Computed values

Calculations on CaSn2Br6 in C2/m with r2SCAN+rVV10 yield an effective mass of electrons of 0.59 m_e.

Calculations on CsEu(CO3)2 in C2/c with r²SCAN yield an effective mass of electrons of 4.90 m_e.

With r2SCAN+rVV10, we obtain for monoclinic C17H18N2O in P21 an effective mass of electrons of 5.00 m_e.

With r²SCAN, we obtain for monoclinic radium niobium fluoride Ra2NbF8 in Cm an effective mass of electrons of 26.00 m_e.

With r2SCAN+U, we obtain for triclinic lithium manganese chromium fluoride Li2MnCrF6 in P1 an effective mass of electrons of 13.00 m_e.

With r2SCAN+rVV10, we obtain for PdC6N4H8Cl2 in P-1 an effective mass of electrons of 8.40 m_e.

Calculations on thiospinel Co2S4Zn with r²SCAN yield an effective mass of electrons of 0.77 m_e.

Calculations on monoclinic Rb2Mn2C12O12·2H2O in P21/c with r2SCAN+rVV10 yield an effective mass of electrons of 42.00 m_e.

Calculations on tetragonal strontium tin selenide Sr4SnSe5 in I4 with r2SCAN+rVV10 yield an effective mass of electrons of 0.37 m_e.

Calculations on 87R-silicon carbide with HSE06 + SOC yield an effective mass of electrons of 0.51 m_e. In experiments on SiC (alpha, wurtzite, P63mc), the electron mass is 0.6 m_e (300 K).

Calculations on rhombohedral InO12P3Zr2 in R-3c with r²SCAN yield an effective mass of electrons of 3.90 m_e.

With r2SCAN+U, we obtain for tetragonal Cl2Fe2O5Sr3 in I4/mmm an effective mass of electrons of 30.00 m_e.

With r2SCAN+rVV10, we obtain for triclinic Au2BaS3SeSi in P1 an effective mass of electrons of 0.32 m_e.

Calculations on stillwellite-type calcium borophosphate with r²SCAN yield an effective mass of electrons of 0.54 m_e.

Calculations on orthorhombic calcium indium phosphide Ca5In2P6 in Pbam with r²SCAN yield an effective mass of electrons of 0.42 m_e.

With r2SCAN+rVV10, we obtain for tetragonal Br5ClHfIn2 in I4mm an effective mass of electrons of 1.40 m_e.

Calculations on monoclinic CsF2ISn in Pm with r2SCAN+rVV10 yield an effective mass of electrons of 0.85 m_e.

Calculations on Rb2NbPdS4 in Fddd with r2SCAN+rVV10 yield an effective mass of electrons of 2.40 m_e.

With r2SCAN+rVV10, we obtain for monoclinic barium lanthanum aluminum telluride BaLaAlTe4 in P21/m an effective mass of electrons of 0.52 m_e.

Calculations on (C4H4N2)(C6H2O2F4) in P-1 with r2SCAN+rVV10 yield an effective mass of electrons of 8.00 m_e.

Calculations on monoclinic potassium sodium neptunium sulfide K3NaNp2S6 in C2/m with r2SCAN+rVV10 yield an effective mass of electrons of 13.00 m_e.

Calculations on rhombohedral radium iron oxide RaFeO3 in R3m with r2SCAN+U yield an effective mass of electrons of 4.60 m_e.

With r2SCAN+rVV10, we obtain for triclinic C20H40Ag2N2O6S8 in P-1 an effective mass of electrons of 17.00 m_e.

With r2SCAN+rVV10, we obtain for orthorhombic cesium potassium silver chloride CsK2AgCl4 in Cmcm an effective mass of electrons of 0.53 m_e.